First-principles data

Q: What does r2SCAN give for migration of the boron interstitial in rhodium monosilicide (RhSi) [Pnma] (top of the minimum-energy path for diffusion along [100], 2 Rh and 2 Si in the coordination shell of B)?
A: The ħω of B (softer of two modes perpendicular to the path, fixed host) is 77 meV and the higher vibrational energy ħω of B perpendicular to the migration path (host atoms fixed) is 99 meV.

Task: estimate the LAK on r²SCAN geometries result for an In atom (bonded to 5 O at 2.04 to 2.30 Å) in amorphous multicomponent oxide with In, Ga and Zn cations in a mole ratio of 2:3:1 (defect-free, melt-quenched sample 2) (remark: such values missed their lab check, which had only other elements; a learned potential made the glass).
Answer: ¹¹⁵In C_Q -248 MHz

Q: What does ωB97M-V/SMD//B3LYP-D4 with 12 explicit outer waters plus a DLPNO-CCSD(T) correction found without them give for the aqueous equilibrium [TiO(OH)4]²⁻ + C2H2O4 ⇌ [TiO(C2O4)(OH)2]²⁻ + 2 H2O (ligand, in any protonation state: oxalate) (remark: not checked against measurements, and ωB97M-V/SMD's mean absolute error on binding constants is 1.8 log units)?
A: The base-10 logarithm of the equilibrium constant at 25 °C is 18.0.

Task: estimate the a collision-limit estimate on PBE0-D3(BJ) with Lindemann falloff result for the gas-phase reaction HN(CH3)2 → CH3NHCH2 + H (remark: not checked against measurements).
Answer: log10 of an upper bound on the rate constant in s⁻¹ at 300 °C, in 100 Pa of N<sub>2</sub> -16.2

Task: estimate the LC-ωPBE-D3(BJ)/SMD//B3LYP-D4 result for the aqueous Si(OSiH<sub>3</sub>)F<sub>2</sub>-OSiH<sub>3</sub> + HF reaction (Si–O cleavage, SiO<sub>2</sub> cluster model) (no further explicit waters, etchant at 1 mol/L, associative path) (remark: this method missed its lab check).
Answer: Δ‡G at 25 °C (greatest increase from the reactants or any preceding local minimum) 109.6 kJ mol⁻¹ and log10(k<sub>Eyring</sub>/s⁻¹) per bond at 25 °C with 1 mol/L etchant -6.4

Q: What does transition-state theory on optB88-vdW//r²SCAN+rVV10 give for the reaction MoCl5 → MoCl4* + Cl* at a full inhibitor layer of benzotriazole (bound by benzotriazole → C6H5N3*; 2.0 per nm²), less one molecule per cell, on clean Mo(110) (lateral cell area 1.54 nm², under 10 Pa of gas) (remark: not checked against measurements; an upper limit; with estimated vibrations)?
A: The lg of the reactive collision probability at the surface at 400 °C is 0.0.

Q: What does PBEsol on r²SCAN+rVV10 geometries give for perovskite-type CaZrO<sub>3</sub> ((001)-oriented film under -1% biaxial strain, space group P21/m, pseudocubic setting with a ≤ b) (remark: not checked against measurements)?
A: The ⟨Z*<sub>aa</sub>⟩ of Ca is 2.44 e, the average Z*<sub>bb</sub>(Ca) is 2.34 e, the average c-axis Born charge of calcium is 2.46 e, the ⟨Z*<sub>aa</sub>⟩ of Zr is 5.88 e, the average Z*<sub>bb</sub>(Zr) is 5.75 e and the average c-axis Born charge of zirconium is 5.80 e.

Q: What does PBE0-D3(BJ)/SMD//B3LYP-D4 give for the aqueous In(OH)<sub>2</sub>(H<sub>2</sub>O)-OIn(OH)<sub>2</sub>(H<sub>2</sub>O) + HBr reaction (In–O cleavage, In<sub>2</sub>O<sub>3</sub> cluster model) (reactants plus 3 explicit H2O, preformed etchant complex conc. 1 M, incoming group attaches to the metal first) (remark: this method missed its lab check; a structure keeps a stray imaginary mode; includes the metal's uptake of water; the metal may hold too few waters; forms with a further bridge, which can be much lower, were left out)?
A: The intermediate free energy referenced to the free reactants (bond not yet broken, entering group other than water bonded to the metal, 25 °C) is -105.4 kJ mol⁻¹.

Task: estimate the RPA+rSE@PBEsol//r²SCAN+rVV10 result for SiCl<sub>4</sub> on amorphous Al<sub>2</sub>O<sub>3</sub> bearing 7.2 nm⁻² F (associative (non-dissociative) adsorption at 0.90 nm⁻²) (remark: not checked against measurements; one small patch, and a learned potential made the glass; the surface is metastable, as it has a lower form).
Answer: ΔE<sub>ads</sub> (negative means binding) -0.55 eV

Task: estimate the PBEsol on r²SCAN+rVV10 geometries result for RP Sr<sub>5</sub>Ti<sub>4</sub>O<sub>13</sub> ((001) film at +2% biaxial strain, space group Cmc21, the ideal Ruddlesden-Popper cell's axes a ≤ b) (remark: this method missed its lab check).
Answer: high-frequency dielectric constant along a 5.49, electronic dielectric constant ε<sub>∞</sub> along b 5.49 and electronic (ion-clamped) permittivity along c 5.58

Task: estimate the r2SCAN result for AlN [P63mc] (wurtzite structure, in hydrostatic tension).
Answer: frequency of the softest non-translational phonon mode in a small supercell under 12% mean linear strain (negative values denote imaginary modes) 4.68 THz

Task: estimate the transition-state theory on HSE06-D3(BJ)//r²SCAN+rVV10 result for the etch step (*GeH)(*Si)2SiH + HF(g) → (*Si)2SiHF + *GeH2 (HF breaking the Si-Ge dimer bond) on H/Si<sub>0.5</sub>Ge<sub>0.5</sub>(100)-(2×1) at a coverage of one H on each dimer atom (initial coordination shell of Si: H at 1.49 Å, two Si at 2.35 and 2.36 Å, Ge at 2.46 Å, rupture of the 2.46 Å bond, supercell area 1.22 nm²) (remark: r2SCAN+rVV10 missed its lab check on barriers; one random arrangement of the alloy).
Answer: log10 of the elementary-step rate per free surface site in s⁻¹ from the gas at p = 1 Torr and T = 25 °C -18.7, log10 of the elementary-step rate per free surface site in s⁻¹ from the gas at p = 1 Torr and T = 250 °C -9.2, log10 of the elementary-step rate per free surface site in s⁻¹ from the gas at p = 1 Torr and T = 600 °C -4.0 and log10 of the rate constant in s⁻¹ for passage from the adsorbed state through the TS at 25 °C -11.9

Q: What does a collision-limit estimate on ωB97M-V//PBE0-D3(BJ) with Lindemann falloff give for the gas-phase reaction Al(CH3)2Br → Al(CH3)Br + CH3 (remark: not checked against measurements)?
A: The log10 of an upper bound on the rate constant in s⁻¹ at 300 °C, in 100 Pa of N<sub>2</sub> is -14.2.

Task: estimate the HSE06 result for SrIrP [P213] (r2SCAN structure).
Answer: ρ₀λ product (constant mean free path approximation) 38.2 ×10⁻¹⁶ Ω m²

Q: What does RPBE give for vacancy-mediated chromium diffusion on the copper sublattice in fcc copper (path: the lowest for long-range travel) (remark: a rival form or path lies close; the same calculation in PBEsol missed its lab check)?
A: The lowest principal value of the elastic dipole difference, saddle point minus orientation-averaged ground state (positive = expansive) is -0.9 eV, the middle principal value of the elastic dipole difference between the transition state and the orientational average of the ground state, positive for expansion is 0.0 eV and the maximum eigenvalue of the elastic dipole difference P<sub>saddle</sub> − ⟨P<sub>gs</sub>⟩, with ⟨ ⟩ the average over orientations (positive = expansive) is 5.2 eV.

Task: estimate the transition-state theory with Eckart tunneling on r²SCAN-D4//ωB97X-D3(BJ) result for the gas-phase reaction HfCp2Cl2 + B(OH)(OSiH3)2 → Hf(OB(OSiH3)2)Cp2Cl + HCl (second reactant: a molecular model of boron's hydroxyl; surface modeled: silica) (remark: not checked against measurements).
Answer: decadic logarithm of the reaction rate constant in cm³ per molecule per second at 100 °C in the high-pressure limit -19.8, decadic logarithm of the reaction rate constant in cm³ per molecule per second at 200 °C in the high-pressure limit -19.2, decadic logarithm of the reaction rate constant in cm³ per molecule per second at 300 °C in the high-pressure limit -18.8 and decadic logarithm of the reaction rate constant in cm³ per molecule per second at 400 °C in the high-pressure limit -18.5